Simulation summary

[HSE] Ag₂CuSbS₄ [No. 121]: calculated direct gap Eg^dir = 0.67 eV, calculated Eg (with SOC) = 0.66 eV
[r2SCAN+rVV10] Pb₂Mn₃O₈ [No. 166]: D_calc = 6.79 g/cm^3, decomposition energy (negative if stable) = 52 meV/atom, energy of cohesion = 4.84 eV/atom
[r²SCAN] (213) Ta₅GeSi₂ surface [No. 140]: surface energy γ = 2.38 J/m²
[r²SCAN] Ti3Ga2N [P4132], interstitial Be: binding energy of a single interstitial Be atom = -2.42 eV, excess volume of the cell with one added Be atom over the pristine cell = 10.5 Å3, change in total magnetic moment of the cell on adding one Be atom = 0.00 μ_B
[r²SCAN] MgTi4N5 [Immm]: average volume per atom = 9.5 Å³/atom
[r²SCAN] Pt4AuZn [Cmmm], (131) surface: r2SCAN-calculated energy of nondissociative adsorption of CH₄ = -0.09 eV
[r²SCAN] Cu₂MnTe₃ [No. 59]: maximum local magnetic moment = 3.86 μ_B, spontaneous magnetization = 0.27 T, absolute value of the spin polarization at EF = 63 %, min(E_non-FM) − EFM = 29 meV per magnetic atom
[r2SCAN+rVV10] Ga7BN8 [Cm]: shear modulus = 123 GPa, Young's modulus (Y) = 310 GPa
[an optimally tuned hybrid with spin-orbit coupling] AgH7C5O2 [P21/c]: calculated E_gap = 5.33 eV
[r2SCAN+U] double perovskite Ca₂NiWO₆, neutral Ni-site vacancy: total magnetic moment change ΔM upon vacancy formation = 0.00 μ_B
[r²SCAN] Tm₂GeTe [No. 166] (remark: 4f moments left out): net magnetization = 0.00 μB per atom
[r²SCAN] Ta2Cr3Si [Cmcm], no spin: ΔHf = -0.25 eV/atom
[r²SCAN] TiFeCoSi [No. 216]: minimum swap energy ΔE_swap over pairs of unlike atoms = -0.02 eV
[r2SCAN+rVV10] Sc₅GaS₄ [No. 87]: elongation of the equilibrium crystal habit = 1, equilibrium crystal shape (ECS) flatness = 1, mean specific surface energy of the Wulff polyhedron = 0.916 J/m², energy of formation for a particle 5 nanometres in size = -1.709 eV/atom, equilibrium crystal shape (ECS) sphericity Ψ = 0.83
[r²SCAN] perovskite CaRhO3 [Pnma], neutral O vacancy, O-rich: defect formation energy = 2.94 eV
[r²SCAN] (102) chalcopyrite InAlAs₂ surface [No. 122]: surface energy γ = 0.71 J/m²
[r²SCAN] ScGaN₂ [No. 156]: B0 = 179 GPa
[GGA-PBEsol] Lu₃Pd₂Ga₉ [No. 71]: B0 = 104 GPa
[HSE] double perovskite LiSr₂ReO₆ [No. 87]: ΔHf = -2.35 eV/atom
[r2SCAN+rVV10] Nb₅Al₃ [No. 140]: ΔHf = -0.30 eV/atom
[HSE] Sr₃Mg₂O₅ [No. 71]: calculated direct gap Eg^dir = 2.87 eV
[r²SCAN] Ruddlesden-Popper NaYTiO₄ [No. 57]: net magnetization = 0.00 μB per atom
[r²SCAN] VCoGe [Pnma], (101) surface: work function φ = 4.21 eV
[r²SCAN] (100) CaPtZn surface [No. 62]: surface energy γ = 1.04 J/m²